First-principles data

| Formula | System | Method | Remark | Apparent activation energy relative to the separated reactants [eV] | Activation barrier relative to the adsorbed state [eV] | E(adsorbed products) − E(separated reactants) [eV] |
|---|---|---|---|---|---|---|
| α-cristobalite SiO2(101) surface with a single-silanol density of 4.9 nm⁻² | reaction O-[C3H9Si]* + MoO2Cl2 → O-MoOCl2(O[C3H9Si])* at a full inhibitor layer of (dimethylamino)trimethylsilane (bound by SiMe3(NMe2) + H* → SiC3H9* + C2H7N; 2.5 per nm²), less one molecule per cell,, lateral cell area: 1.63 nm² | rev-vdW-DF2//r2SCAN+rVV10 | not checked against measurements | 1.60 | 2.19 | -0.38 |